First-principles data

PW6B95-D3(BJ)//ωB97X-D3(BJ) run on the gas-phase oxidative addition Rh(C2H4)(acac) + NH3 → RhH(C2H4)(acac)(NH2), acac: acetylacetonate (remark: the same calculation in ωB97M-V missed its lab check on activation energies) finished: enthalpy of the singlet transition state relative to the separated reactants at 298 K = 11.4 kJ mol⁻¹
ωB97M-V//PBE0-D3(BJ) run on gas-phase reaction PH2(NHMe) → PH + MeNH2 (remark: not checked against measurements; the products need a change of spin) finished: one-step enthalpic barrier at 298 K = 231.6 kJ mol⁻¹, single-step Gibbs free energy barrier at 298 K and 1 bar = 232 kJ mol⁻¹, single-step Gibbs free energy barrier at 500 K and 1 bar = 233 kJ mol⁻¹, single-step Gibbs free energy barrier at 700 K and 1 bar = 233 kJ mol⁻¹
PBE0-D3(BJ)//ωB97X-D3(BJ) run on gas-phase oxidative addition Rh(MeCp) + NH3 → RhH(MeCp)(NH2) (remark: the same calculation in ωB97M-V missed its lab check on activation energies) finished: 298 K activation enthalpy for the triplet channel measured from the separated-reactant asymptote = 3.4 kJ mol⁻¹
ωB97M-V//PBE0-D3(BJ) run on gas-phase reaction Sn(NEtMe)2 → Sn(NHMe)(NEtMe) + C2H4 (remark: not checked against measurements) finished: one-step enthalpic barrier at 298 K = 266.6 kJ mol⁻¹, single-step Gibbs free energy barrier at 298 K and 1 bar = 266 kJ mol⁻¹, single-step Gibbs free energy barrier at 500 K and 1 bar = 265 kJ mol⁻¹, single-step Gibbs free energy barrier at 700 K and 1 bar = 265 kJ mol⁻¹
CCSD(T)//PBE0-D3(BJ) run on gas-phase reaction PH2(OMe) → PH + MeOH (remark: not checked against measurements; the products need a change of spin) finished: one-step enthalpic barrier at 298 K = 265.9 kJ mol⁻¹
PBE0-D3(BJ) run on gas-phase reaction P(NEtMe)3 + H2O → P(NEtMe)2(OH) + HNEtMe (remark: not checked against measurements; the barrier from the reactants' complex may be much higher) finished: single-step enthalpy of the transition state relative to separated reactants at 298 K = 123.9 kJ mol⁻¹, ΔS_act at 298 K, 1 bar (one step, reactants at infinite separation) = -177 J/(mol K)
PW6B95-D3(BJ)//ωB97X-D3(BJ) run on ligand redistribution ZrCl4(g) + SiH2Cl2(g) → ZrHCl3(g) + SiHCl3(g) (remark: not checked against measurements; the saddle lies below the separated products; a lower saddle may exist) finished: enthalpy of the singlet transition state relative to the separated reactants at 298 K = 85.8 kJ mol⁻¹
CCSD(T)//ωB97X-D3(BJ) run on ligand redistribution Pt(CH3)2(CO)2(g) + BH3(g) → PtH(CH3)(CO)2(g) + BH2CH3(g) (remark: not checked against measurements; its basis overbinds saddles with such heavy atoms, so the barrier is probably too low) finished: enthalpy of the singlet transition state relative to the separated reactants at 298 K = 3.6 kJ mol⁻¹